With r²SCAN+rVV10, we obtain for ordered Cs0.6Li0.4Cl (P-4m2) an enthalpy of formation of -2.24 eV per atom. With r2SCAN, we obtain for Cl2Cr4Cu2Se5Te (P2_1) a cell volume per atom of 20.9 Å³ per atom. With r²SCAN+U, we obtain for rutile CrO2 (P4_2/mnm) a magnetic moment per atom of 0.67 Bohr magnetons per atom. In experiments on it, the saturation moment per atom is 0.67 μB (approximate). With r²SCAN+rVV10, we obtain for Au3CsTe2 (P-3m1) a density ρ of 8.14 g/cm^3 and a cohesive energy of 3.25 eV per atom. Calculations on Cu2Fe5S8 (P-42m) with r2SCAN yield an enthalpy of formation of -0.53 eV per atom. Calculations on BCTh (C2/m) with r2SCAN yield a rigidity modulus of 74 GPa and a Young's modulus E of 188 GPa. With r2SCAN, we obtain for Cl5MoN10Tc (Pm) a cell volume per atom of 20.4 Å³ per atom. With r²SCAN+U, we obtain for F4LiMo (Pbcn) a cell volume per atom of 11.8 Å³ per atom.